We ran GGA-PBE on hexagonal Si2Ta and found that its ΔEf is -0.48 eV/atom. As measured, it has a formation enthalpy of -28.5 kcal/mol, or -0.412 eV/atom (hexagonal, 298 K).
We ran r²SCAN on Co2NbPt (I-4m2, tetragonal) and found that its ΔEf is -0.31 eV/atom.
When K2Ni3Te4 (Fmmm, orthorhombic) is calculated with r²SCAN, the ΔEf is -0.52 eV/atom.
When C3H4O2Se (P1, triclinic) is calculated with r2SCAN+D4, the ΔEf is -0.36 eV/atom.
When In2O12Si3Sr3 (Ia-3d, cubic) is calculated with r²SCAN, the ΔEf is -2.90 eV/atom.
We ran r²SCAN on B5BeGdW2 (P6_3/mmc, hexagonal) and found that its ΔEf is -0.38 eV/atom.
When Fe2KRbS4 (P-4m2, tetragonal) is calculated with r²SCAN, the ΔEf is -0.97 eV/atom.
When F6FeMgNa (Pmma, orthorhombic) is calculated with r2SCAN+U, the ΔEf is -3.12 eV/atom.
We ran r2SCAN+rVV10 on Na4O3Rb2 (P-3m1, trigonal) and found that its ΔEf is -1.26 eV/atom.
When Eu4O5Sr (I4/m, tetragonal) is calculated with r²SCAN, the ΔEf is -3.01 eV/atom.
When F5RbRe (P4/mmm, tetragonal) is calculated with r2SCAN+rVV10, the ΔEf is -2.56 eV/atom.
We ran r²SCAN on RbFeCl3 (I4/mcm) and found that its ΔEf is -1.59 eV/atom.
We ran GGA-PBE on ErPdSn (P-62m, hexagonal) and found that its ΔEf is -0.92 eV/atom.
When Al3BO6 (Pmn2_1, orthorhombic) is calculated with r²SCAN, the ΔEf is -3.08 eV/atom.
We ran r2SCAN+D4 on Cl3H3IP (P1, triclinic) and found that its ΔEf is -0.40 eV/atom.
When HfNiPZr (P2_1/m, monoclinic) is calculated with r²SCAN, the ΔEf is -1.07 eV/atom.
When MnNiP (P-62m) is calculated with r²SCAN, the ΔEf is -0.64 eV/atom.
When CuInS4Zn2 (P-4m2, tetragonal) is calculated with HSE, the ΔEf is -0.69 eV/atom.
We ran r2SCAN+rVV10 on LiCu3Se3 (C2/m) and found that its ΔEf is -0.41 eV/atom.
We ran r²SCAN on Mn3PtBe (I4mm) and found that its ΔEf is -0.28 eV/atom.
When Ga2Ni3Sc3Si (P-62m, hexagonal) is calculated with r²SCAN, the ΔEf is -0.67 eV/atom.
When CrMn3O6 (Ia-3, cubic) is calculated with r2SCAN+U, the ΔEf is -2.13 eV/atom.
When Bi2MnTl2 (Ibam, orthorhombic) is calculated with r²SCAN, the ΔEf is 0.05 eV/atom.
We ran GGA-PBE on Tl10SeI8 (P31m) and found that its ΔEf is -0.59 eV/atom.